Computed values

Within r2SCAN meta-GGA, Ca2MgO3 (Cmc21) is found to have a net magnetization of 0.0 μ_B/atom. When InSe (R3m) is measured, the formation enthalpy is -118 kJ/mol (rhombohedral, 298 K). γ-InSe (R3m) was studied in r²SCAN+rVV10, where its ΔH_f equals -0.7 eV atom⁻¹. orthorhombic Al2Fe3Ga (Pmmm, #47) was studied in PBEsol+DMFT at 600 K with a fixed double counting, paramagnetic, where its paramagnetic DMFT band gap equals 0.0 eV, its m*/m_DFT from DMFT equals 3.72, its DMFT electronic specific heat coefficient per formula unit equals 94.5 mJ/(mol K²), its max. local √⟨m_z²⟩ (DMFT) equals 2.07 μ_B and its largest PM-state long-lived site magnetic moment along one axis calculated with DMFT equals 1.40 μ_B. Within r2SCAN meta-GGA, Mn3Pd5 (Cmmm) is found to have a crystallographic density D_x of 9.75 g/cm^3, an energy relative to competing phases of 2 meV/atom, an atomisation energy per atom of 4.25 eV atom⁻¹ and an electronic DOS g(E_F) of 0.29 per eV per atom. monoclinic P4Pt3 (P21/c, #14) was studied in r²SCAN+rVV10, where its crystallographic density D_x equals 10.88 g/cm^3, its energy relative to competing phases equals 69 meV/atom, its atomisation energy per atom equals 5.29 eV atom⁻¹ and its electronic DOS g(E_F) equals 0.15 per eV per atom. Within r²SCAN+rVV10, triclinic Bi2O5S (P1, #1) is found to have a volume of 14 Å³/atom. Within r2SCAN meta-GGA, a (311)-oriented surface of cubic Cd3Pr (Fm-3m, #225) is found to have a work function φ of 3.5 eV. triclinic Mo6O24Zn7 (P-1, #2) was studied in r²SCAN+U, where its K_0 equals 49 GPa. Y4ZrSi (Pbcm) was studied in r2SCAN meta-GGA, where its volume equals 28 Å³/atom. Within r2SCAN meta-GGA, orthorhombic Ca3N8SrTi3V (Pmm2, #25) is found to have a K_0 of 130 GPa. tetragonal Ba2CrMn2O2P2 (I-4m2, #119) was studied in r2SCAN meta-GGA, where its net magnetization equals 0.6 μ_B/atom. Within r²SCAN+rVV10, CrZn3P4 (I-42m) is found to have a net magnetization of 0.0 μ_B/atom. Within r2SCAN meta-GGA, monoclinic MgO9V3 (C2/c, #15) (remark: the magnetic order is undecided) is found to have a net magnetization of 0.1 μ_B/atom. Within r2SCAN meta-GGA, a (001)-oriented surface of monoclinic AlCa2O6Os (P21/c, #14) (remark: may be polar) is found to have a surface energy per unit area of 1.6 J m-2. Experiment gives BFe2 (I4/mcm) a work function of 3.3 eV. A (310)-oriented surface of tetragonal BFe2 was studied in r2SCAN meta-GGA, where its work function φ equals 4.4 eV. trigonal AgFe2Ge (P-3, #147) was studied in r2SCAN meta-GGA, where its volume equals 14 Å³/atom. rhombohedral CaH6Pt (R-3m, #166) was studied in r2SCAN meta-GGA, where its energy relative to competing phases equals 18 meV/atom. A (111)-oriented surface of monoclinic Ni5Pt2 (C2/m, #12) was studied in r2SCAN meta-GGA, where its work function φ equals 4.7 eV. tetragonal C2FeHf2 (I4/mmm, #139) was studied in r2SCAN meta-GGA, where its modulus of elasticity in shear equals 122 GPa and its E equals 304 GPa. rhombohedral GaO2V (R-3m, #166) was studied in r2SCAN meta-GGA, where its ΔH_f equals -2.0 eV atom⁻¹. Within r²SCAN+rVV10, monoclinic AgSbTe (P21/m, #11) is found to have a net magnetization of 0.0 μ_B/atom. Within r²SCAN+U, tetragonal MnO5Sr3 (P4/nmm, #129) is found to have a volume of 14 Å³/atom. Within r²SCAN+rVV10, triclinic BiGaS5Ti (P-1, #2) is found to have a ΔH_f of -0.9 eV atom⁻¹. trigonal CoMg2Se3 (P-3m1, #164) was studied in r²SCAN+rVV10 (remark: the magnetic order is undecided), where its net magnetization equals 0.3 μ_B/atom.